DFT results

formula; symmetry; case; functional; result
ZnInAsSe; R3m; -; PET-MAD-S 1.6+D3(BJ) (machine-learned potential); "polycrystalline shear modulus in the Voigt-Reuss-Hill approximation 25.22 GPa; modulus of elasticity (Hill average) 66.03 GPa; elastic stiffness coefficient c11 95.70 GPa; elastic stiffness coefficient c12 40.45 GPa; elastic stiffness coefficient c13 34.98 GPa; elastic stiffness coefficient c33 106.2 GPa"
NpAsSe; P4/nmm; neutral Np-site vacancy, 24 atoms/cell; HSE06 hybrid DFT; "net magnetic moment of the simulation cell (spin only) 24.66 μB; maximum spin magnetic moment on a single atom 3.518 μB"